| Compound | Space group | Method | E_mix (ref. In₃Ga₂N₂Sb₃ and In₃Ga₂As₂Sb₃, both C2) [meV/atom] |
|---|---|---|---|
| In₃Ga₂AsNSb₃ | P1 | r²SCAN | 2.198 |